| Crystal | System | Theory | Remark | Result |
|---|---|---|---|---|
| Zr(NEtMe)4 adsorbed on bare CoSi2(111), ending in a Si-Co-Si trilayer | adsorbed as the whole molecule, 0.91 per square nanometre | vdW-DF2 | - | shortest bond from adsorbate N to surface Si 1.91 Å |
| benzotriazole adsorbed on bare NiSi(010), in the setting Pnma, whose b is the shortest axis | coverage 0.89 per nm², intact | vdW-DF2 | the thin slab distorts; the surface is metastable, as it has a lower form | shortest bond from adsorbate N to surface Si 1.82 Å |
| atomic N adsorbed on α-cristobalite SiO2(101) with 4.9 F per nm² | adsorbate density 0.61 nm^-2 | r²SCAN+rVV10 | at best metastable, as a reacted form is lower in r2SCAN+rVV10; a bond of the surface opens | shortest bond from adsorbate N to surface Si 1.75 Å; shortest bond from adsorbate N to surface O 1.40 Å |
| SiF2N(CH3)2 on Si-terminated C54-TiSi2(111) | - | rev-vdW-DF2 | - | shortest bond from adsorbate N to surface Si 1.97 Å; shortest bond from adsorbate Si to surface Ti 2.54 Å; shortest bond from adsorbate Si to surface Si 2.76 Å; longest C-N bond length within the adsorbate 1.49 Å; N-Si bond length within the adsorbate 1.90 Å; longest Si-F bond length within the adsorbate 1.63 Å |